Computed values

Hf$_2$PdN (No. 63), +3% uniaxial strain along [100] by HSE06 → theoretical VBM–CBM gap 0.00 eV
La$_2$Pd$_4$Al$_3$Si (No. 115) by OFR2 (remark: doubtful) → N(E) within ~0.2 eV of E$_F$ 0.611 states/eV per atom
Sc$_2$Cu$_2$Al$_2$InSn (No. 65), +2.25% biaxial strain in the (100) plane, other dimensions held by mBEEF → N(E) within ~0.2 eV of E$_F$ 0.439 states/eV per atom
WAlSe$_4$ (No. 47) by HSE06 (remark: doubtful: it includes the strain energy of another functional's geometry) → ΔE$_f$ -0.29 eV atom⁻¹
OsO$_2$F$_4$ (No. 169) by TASK → theoretical VBM–CBM gap 2.53 eV
ordered GaP$_{0.2}$Sb$_{0.8}$ (No. 82), at 3 GPa by HSE06 → theoretical VBM–CBM gap 1.35 eV
IrAu$_7$ (No. 225) by vdW-DF2 → mean atomic volume 20.0 Å³ per atom
NiCr$_2$SnO$_6$ (No. 146), +1.5% biaxial strain in the (11-20) plane by PBEsol+DMFT → largest lasting magnetic moment of any d shell in the paramagnetic regime 2.939 μB, maximum instantaneous local moment of a d shell 3.072 μB